DFT results

r2SCAN+rVV10 run on clean copper (100) surface, reaction MoCl5 → MoCl4* + Cl* at a full inhibitor layer of aniline (bound by aniline → C6H6N* + ½ H2; 3.9 per nm²), 1.01 nm² cell (remark: the inhibitors move aside, over an unknown barrier) finished: Bader charge of the reacting Cu atom at the transition state = 0.18 e, Bader charge of the reacting Mo atom at the transition state = 1.60 e, Bader charge of the reacting Cl atom at the transition state = -0.57 e